Task: estimate the r2SCAN+rVV10 result for a C atom (in C2H5Ga; bonded to 3 H and C) of the adsorbed product of the step O-H* + O-GaEt2* → (O)2GaEt* + C2H6 (earlier: GaEt3 binds at O-H and loses Et as C2H6) on a-SiO₂ (4.1 OH/nm²) (coverage = 0.69/nm2) (remark: one small patch, and a learned potential made the glass; the surface is metastable, as it has a lower form; the product may have lower forms).
Answer: C-H bond distance 1.09 angstrom, carbon–carbon bond length 1.53 angstrom and height relative to the topmost heavy atom of the surface before adsorption -0.7 angstrom